* polar orthorhombic (Pca21) HfO2 with Al on 3.12% of the cation sites, Y on 3.12% of the cation sites and compensating vacancies on 1.56% of the O sites, stress-free, one quasi-random Hf30AlYO63 cell, lowest unconstrained path found for polarization reversal in 32 formula units: PBEsol (remark: not checked against measurements) switching barrier 42.5 meV per formula unit
* vacancy-compensated Li-doped Pca2₁ Hf<sub>0.5</sub>Zr<sub>0.5</sub>O<sub>2</sub>, Li on 6.25% of cation sites and vacancies on 4.69% of O sites, unstressed, one Hf<sub>15</sub>Zr<sub>15</sub>Li<sub>2</sub>O<sub>61</sub> SQS, +P to −P along the lowest unconstrained path located, 32 f.u. switched: r2SCAN+rVV10 (remark: not checked against measurements; the polar phase is strongly distorted) switching barrier 13.1 meV per formula unit
* vacancy-compensated Ba-doped Pca2₁ Hf<sub>0.5</sub>Zr<sub>0.5</sub>O<sub>2</sub>, Ba on 6.25% of cation sites and vacancies on 3.12% of O sites, (111) layer, -2% biaxial strain, one quasi-random Hf<sub>15</sub>Zr<sub>15</sub>Ba<sub>2</sub>O<sub>62</sub> structure, lowest polarization-inversion path found with no constraint on the path, 32 formula units: HSE06 on r2SCAN+rVV10 geometries (remark: not checked against measurements; the path passes a structure below both polar states) switching barrier 14.9 meV per formula unit
* wurtzite AlN with Mg on 8.33% of the cation sites and Hf on 8.33% of the cation sites, (0001) film at +1% biaxial strain, one quasi-random Al40Mg4Hf4N48 cell, lowest unconstrained path found for polarization reversal in 48 formula units: PBEsol (remark: not checked against measurements) switching barrier 74.2 meV per formula unit
* vacancy-compensated Er-doped Pca2₁ ZrO<sub>2</sub>, Er on 6.25% of cation sites and vacancies on 1.56% of O sites, (001) layer, -2% biaxial strain, one quasi-random Zr<sub>30</sub>Er<sub>2</sub>O<sub>63</sub> structure, lowest polarization-inversion path found with no constraint on the path, 32 formula units: LDA (remark: not checked against measurements) switching barrier 16.8 meV per formula unit
* polar orthorhombic ZrO<sub>2</sub> (space group 29) with a cation-site Ce fraction of 12.5%, (111) epitaxial film, biaxial strain of +2%, alloy modelled by one Zr<sub>28</sub>Ce<sub>4</sub>O<sub>64</sub> SQS, spatially uniform switching where the spacer layers turn polar and the polar layers turn into spacers: r2SCAN+rVV10 (remark: not checked against measurements) switching barrier 16.9 meV per formula unit, energy of the reversed state relative to the start, with the dopants left in place 5.5 meV per formula unit, spontaneous polarization (half the charge switched along c) 42.0 μC/cm², spontaneous polarization (normal to the film) 23.9 μC/cm²
* vacancy-compensated Ba-doped Pca2₁ HfO<sub>2</sub>, Ba on 6.25% of cation sites and vacancies on 3.12% of O sites, (001) layer, -2% biaxial strain, one quasi-random Hf<sub>30</sub>Ba<sub>2</sub>O<sub>62</sub> structure, lowest polarization-inversion path found with no constraint on the path, 32 formula units: HSE06 on r2SCAN+rVV10 geometries (remark: not checked against measurements; the path passes a structure below both polar states) switching barrier 14.9 meV per formula unit
* wurtzite AlN co-doped with Mg (16.7% of cation sites) and Hf (16.7% of cation sites), (0001) layer, +1% biaxial strain, one quasi-random Al<sub>32</sub>Mg<sub>8</sub>Hf<sub>8</sub>N<sub>48</sub> structure, lowest polarization-inversion path found with no constraint on the path, 48 formula units: r²SCAN (remark: not checked against measurements) switching barrier 57.0 meV per formula unit